DFT results

PBEsol ΔSCF on HSE06 geometries predicts that a Zr atom (bonded to 6 O at 2.07 to 2.33 Å; 2.1 Å from the defect's centre; 4.0 Å into the orthorhombic Hf0.5Zr0.5O2 from the interface) at an O vacancy (charge 0; 4.5 Å into the orthorhombic Hf0.5Zr0.5O2 from the interface) in a stack of interface model of orthorhombic Hf0.5Zr0.5O2(100) on a-SiO2 (remark: atoms' shifts narrowly missed their lab check; one small model of the interface; the alloy is an ordered stand-in) has a Zr 3d core-level binding-energy shift relative to the mean line inside the defect-free orthorhombic Hf0.5Zr0.5O2 of -0.84 eV, a ground-state part of the Zr 3d core-level binding-energy shift vs. the average line in pristine orthorhombic Hf0.5Zr0.5O2 of -0.20 eV and a core-hole screening contribution to the Zr 3d BE shift, referenced to the average over interior sites of defect-free o-Hf0.5Zr0.5O2 of -0.64 eV.
HSE06 ΔSCF on r2SCAN geometries gives a Cl_O-Mg_Zr pair in monoclinic zirconia (space group P21/c) (charge -1, on the O site with 3 Zr at 2.05 to 2.16 Å, atom: Zr with 6 O at 2.05 to 2.26 Å and 1 Cl at 2.54 Å, 2.5 Å from the defect) (remark: such values missed their lab check, which had only other elements) a Zr 3d core-level shift relative to the perfect crystal of -0.18 eV.
r2SCAN ΔSCF gives a Sr_Hf-Zr_Hf pair in baddeleyite-type hafnium oxide (charge -2, atom: Zr with 7 O at 1.94 to 2.29 Å, part of the defect) (remark: such values missed their lab check, which had only other elements) a Zr 3d binding energy minus that of zirconium substituting for hafnium in charge state 0 of -0.62 eV, an initial-state Zr 3d binding-energy shift with respect to the Zr_Hf defect with charge 0 of -0.64 eV and a final-state contribution to the Zr 3d core-level shift relative to Zr on the Hf site in charge state 0 of 0.02 eV.
r2SCAN ΔSCF predicts that a F_O-Zr_Y pair in cubic yttrium oxide (charge -2, on the Y site with 6 O at 2.25 to 2.33 Å, atom: Zr with 5 O at 2.09 to 2.86 Å, part of the defect) (remark: such values missed their lab check, which had only other elements; the ground state's spin is unsure; less sure, as charge may have moved towards the hole) has a Zr 3d binding energy minus that of zirconium substituting for yttrium in charge state +1 of -2.95 eV and a final-state contribution to the Zr 3d core-level shift relative to Zr on the Y site in charge state +1 of -1.09 eV.
r2SCAN ΔSCF gives a Ta_Hf-V_O pair in ordered Hf0.5Zr0.5O2 (space group Pc) (polar orthorhombic phase, Hf and Zr in alternate (001) planes, charge -1, on the O site with 2 Hf at 2.12 to 2.24 Å and 2 Zr at 2.15 to 2.26 Å, atom: Zr with 6 O at 2.06 to 2.27 Å, 2.1 Å from the defect) (remark: such values missed their lab check, which had only other elements) a Zr 3d core-level shift relative to the perfect crystal of -1.84 eV, an initial-state component of the zirconium 3d XPS chemical shift, referenced to the defect-free host of -0.97 eV and a final-state term of the Zr 3d CLS (referenced to the defect-free bulk) of -0.87 eV.